Calculated properties

Sc$_6$ZnTe$_2$(10$\bar{1}$0) (P$\bar{6}$2m), thickness t = 20.0 Å
functional: HISS
remark: doubtful: it includes the strain energy of another functional's geometry
surface energy: 0.8 J/m²

MoRh(110) (P4/mmm), thickness t = 5.8 Å
functional: PET-OMat-S (machine-learned potential)
surface energy: 2.8 J/m²

Sr$_4$RhPt(001) (C2/c), thickness t = 8.3 Å
functional: r2SCAN
surface energy: 0.7 J/m²

ZrMoN(101) (P4/nmm), thickness t = 11.8 Å
functional: r2SCAN
surface energy: 3.3 J/m²

Ba$_2$Ta$_2$O$_7$(110) (C2/m), thickness t = 12.4 Å
functional: PBEsol
surface energy: 0.4 J/m²

HfGeO$_4$(100) (P$\bar{4}$2$_1$m), thickness t = 6.9 Å
functional: MACE-MPA-0 (machine-learned potential)
surface energy: 0.9 J/m²

TiMo$_6$(001) (Fmmm), thickness t = 15.4 Å
functional: EAM (force field)
surface energy: 2.1 J/m²

Li$_2$PtAl(110) (F$\bar{4}$3m), thickness t = 8.5 Å
functional: r2SCAN+SOC
surface energy: 1.1 J/m²

SrIn$_5$(11$\bar{2}$0) (P6/mmm), thickness t = 10.3 Å
functional: PBEsol
surface energy: 0.6 J/m²

CaAuIn$_2$(110) (Cmcm), thickness t = 8.4 Å
functional: MACE-MPA-0 (machine-learned potential)
surface energy: 0.7 J/m²

SrZn$_2$Sn$_2$(010) (P2$_1$/m), thickness t = 4.5 Å
functional: PBEsol
surface energy: 0.7 J/m²

Ni5Cu (P4/mmm), (110) surface, 6.9 Å film
functional: r2SCAN+rVV10
remark: doubtful: it includes the strain energy of another functional's geometry
surface energy: 2.8 J/m²

ScAsS(100) (P4/nmm), thickness t = 10.9 Å
functional: PET-OMat-S (machine-learned potential)
surface energy: 0.7 J/m²

NaFeP(101) (P4/nmm), thickness t = 9.8 Å
functional: r2SCAN+rVV10
remark: doubtful: it includes the strain energy of another functional's geometry
surface energy: 1.2 J/m²

Hf$_2$CuGe(100) (P2$_1$/m), thickness t = 9.9 Å
functional: HSEsol
remark: doubtful: it includes the strain energy of another functional's geometry
surface energy: 1.9 J/m²

KH$_2$N(100) (P2$_1$2$_1$2), thickness t = 9.2 Å
functional: PBEsol+D3(BJ)
remark: doubtful: it includes the strain energy of another functional's geometry
surface energy: 0.4 J/m²

Sc$_2$Ni$_2$Si(100) (Immm), thickness t = 3.9 Å
functional: PET-OMat-S (machine-learned potential)
surface energy: 1.7 J/m²

Pt2Cu13 (P-1), (001) surface, 10.9 Å film
functional: SG4
remark: doubtful: it includes the strain energy of another functional's geometry
surface energy: 1.9 J/m²

NiAu$_2$Zn$_3$(101) (P4/mmm), thickness t = 8.6 Å
functional: WC
remark: doubtful: it includes the strain energy of another functional's geometry
surface energy: 1.3 J/m²

BaSr$_2$O$_3$(100) (Immm), thickness t = 3.7 Å
functional: rigid-ion Morse (force field)
surface energy: 1.0 J/m²

Pt$_2$Ni$_3$Sn$_4$(11$\bar{2}$0) (P3m1), thickness t = 4.2 Å
functional: r2SCAN
surface energy: 1.1 J/m²

Zr$_2$WGe$_2$(100) (P4/mbm), thickness t = 6.8 Å
functional: PBEsol
surface energy: 2.5 J/m²

Mg2AgInS4 (Cm), (010) surface, 6.1 Å film
functional: HSEsol
remark: doubtful: it includes the strain energy of another functional's geometry
surface energy: 0.6 J/m²

Mn2Ge (I4/mmm), (001) surface, 12.3 Å film
functional: LDA
remark: doubtful: it includes the strain energy of another functional's geometry
surface energy: 1.3 J/m²